DFT results

Formula & Symmetry & System & Functional & Remark & Result \\
\hline
beta-LaSc$_3$B$_4$O$_{12}$ & - & germanium atom occupying a boron lattice site (site 1 of 2), 25% Ge doping & GGA-PBEsol & - & a 10.03 angstrom; unit-cell parameter c 7.934 angstrom; average bond length at the dopant site (3 nearest neighbors) 1.765 angstrom; ΔV$_{atom}$/V$_{atom}$ 4.395 % \\
tetragonal NbNiAl$_2$ & I$\bar{4}$m2, tetragonal & gallium atom occupying an aluminum lattice site (site 2 of 2), on 1 of 18 sublattice sites & PW91 & - & average DOS within approximately ±0.4 eV of the Fermi level 0.798 states/eV per atom \\
monoclinic Bi$_2$Sb$_2$SeTe$_5$ & Pm, monoclinic & isolated sheet, 3L & DFT-LDA & - & ionization potential (IP) 5.10 eV \\
Cd4Hg2SeS5 & P3m1 & - & GGA-PBEsol & - & mass per unit volume 5.925 g/cm3; mean nearest-neighbour (NN) spacing 2.537 angstrom; a 4.161 angstrom; unit-cell parameter c 20.37 angstrom; mean S–neighbor distance (4 nearest neighbors) 2.536 angstrom; mean Se–neighbor distance (4 nearest neighbors) 2.607 angstrom \\
AgCu2Al3 & P2/m & (110) surface, 7.1 Å film & r2SCAN meta-GGA & - & mean nearest-neighbour (NN) spacing 2.460 angstrom; extent of the slab's atomic coordinates along the surface normal 5.363 angstrom; shortest nearest-neighbor distance 2.403 angstrom \\
orthorhombic BaFe$_2$Se$_3$ (001) surface & Pnma, orthorhombic & 8.9 Å thick film & r2SCAN meta-GGA & not the ground state; doubtful & electron work function 4.06 eV \\
TaFeBi & F-43m & - & rSCAN & - & mean atomic volume 18.3 Å³/atom \\
tetragonal NaCuO & I4/mmm, tetragonal & neutral vacant oxygen site, vs. pure elements, 36 atoms/cell & MACE-MPA-0 (machine-learned potential) & - & E$_{form}$ 4.56 eV \\